{"compound": "t-HfO₂ (101) slab in vacuum (P42/nmc, 2 cation layers)", "system": "indexed with a = 3.6 Å, b = 3.6 Å, c = 5.2 Å, 4 × (O → 2 F) per 45 Å² surface cell on each side", "method": "LDA on r²SCAN+rVV10 geometries", "remark": "not checked against measurements; the film left that phase as it relaxed, and what it became depends on the search; the phase may yet survive in DFT", "slab excess energy over the bulk crystal and isolated HF and H₂O at 0 K, divided by the combined area of both faces [J/m²]": -1.174, "total energy referenced to the monoclinic (P21/c) bulk crystal and isolated HF and H₂O at T = 0 K [meV per cation]": -704.6, "reaction energy relative to the bare film per O replaced by 2 F, consuming HF and releasing H₂O (negative if favorable) [eV]": -1.805, "absolute vacuum-level difference between the two surfaces [eV]": 0.00}
{"compound": "free-standing (111) slab of polar orthorhombic (Pca21) ZrO₂ with 8 cation layers", "system": "polar axis along c, in-plane lattice parameters relaxed, areas refer to the as-cut cell, clean surfaces", "method": "PBEsol on r²SCAN+rVV10 geometries", "remark": "not checked against measurements; includes the effect of the field from its faces' net charge", "slab energy in excess of the bulk crystal divided by the total area of both surfaces [J/m²]": 1.353, "ΔE vs. bulk monoclinic (P21/c) [meV per cation]": 293.9}
{"compound": "a free-standing (001) film of 2 cation layers cut from tetragonal (P42/nmc) Hf0.5Zr0.5O2", "system": "indexed on a 3.6 × 3.6 × 5.2 Å cell, Hf and Zr in alternate planes, with 2 H2O taken up on each face per 26 Å² cell", "method": "LDA on r²SCAN+rVV10 geometries", "remark": "not checked against measurements; the film left that phase as it relaxed, and what it became depends on the search", "slab energy in excess of the bulk crystal and free H₂O at 0 K, divided by the total area of both surfaces [J/m²]": -0.660, "relative energy ΔE taking the bulk m-phase (P21/c) and isolated H₂O at 0 K as zero [meV per cation]": -443.3}